First-principles data

Crystal; Space group; Functional; Remark; Enthalpy of formation [eV atom⁻¹]
C5 Ta1 Ti4; I4/m; BEEF-vdW; -; -0.88
C18H12CuS12; P-1; LAK; doubtful: it includes the strain energy of another functional's geometry; -0.01
Ag1 As1 Sr1; P-6m2; r²SCAN; -; -0.88
Ga2 Se1 Te2; R3m; BEEF-vdW; doubtful: it includes the strain energy of another functional's geometry; -0.20
C2 Hf3 Te2 Zr1; P3m1; LDA; doubtful: it includes the strain energy of another functional's geometry; -0.96
Fe4 Ga5 Ir1; P4/mmm; r²SCAN; doubtful: it includes the strain energy of another functional's geometry; 0.03
ordered CdAs0.75P1.25; P1; PET-OMat-S+D3(BJ) (machine-learned potential); -; 0.00
Pd1 Sn6; P4/mmm; LDA; doubtful: it includes the strain energy of another functional's geometry; -0.08